- AlLiS₂ (C2): PBE+D3(BJ) a 5.524 Å, lattice constant b 5.523 Å, lattice parameter c 4.824 Å, mass per unit volume 2.213 g/cc, mean NN distance 2.312 Å, average distance between Al and its 4 nearest neighbours 2.312 Å
- RuNiAl2 (P4/mmm): PBEsol a 2.977 Å, lattice parameter c 5.680 Å, mass per unit volume 7.052 g/cc, mean NN distance 2.537 Å, shortest interatomic distance 2.536 Å